Computed values

formula & method & remark & bond dissociation energy at 0 K [eV] \\
\hline
dissociation of gaseous ZnBr into Zn and Br atoms & ωB97M-V//ωB97X-D3(BJ) & not checked against measurements & 1.55 \\